Relaxed structures from a DFT study of the aqueous cleavage of the Al-N bond of Al(OH)2(H2O)-NHAl(OH)2(H2O) (a cluster model of AlN) by acid hydrolysis with H3O⁺; 3 further explicit waters, hydrolysis

They can include metastable forms and fragments. Learned potentials proposed many of the starting structures.

The products' complex (2 Al, 18 H, 1 N and 10 O atoms, charge +1, singlet), relaxed in B3LYP-D4 in a continuum of water:
31
pbc="F F F"
O 0.893 1.487 2.385
Al 0.361 1.152 0.474
O -0.948 2.405 0.555
O 0.15 0.721 -1.393
N 1.777 2.511 -0.031
Al -0.007 -2.83 -1.132
O -0.255 -4.451 -1.734
O 1.677 -2.326 -0.866
O -0.665 -2.687 0.506
O -3.244 1.125 0.7
O -0.649 -1.557 -2.197
O 1.742 -0.197 0.525
O -0.883 -0.17 1.087
H 0.71 0.774 3.02
H -0.836 3.221 0.052
H 2.253 -2.249 -1.638
H -0.3 1.401 -1.918
H 2.692 2.081 -0.187
H -0.162 -4.606 -2.683
H 1.73 -1.052 -0.054
H -0.211 -0.191 -1.719
H -1.488 -3.151 0.714
H 1.914 3.229 0.687
H 1.545 3.014 -0.893
H -3.717 1.357 1.513
H -0.8 -1.162 0.879
H -1.589 -1.575 -2.426
H 0.494 2.288 2.765
H 2.144 -0.433 1.374
H -2.494 1.785 0.628
H -1.834 0.087 1.006
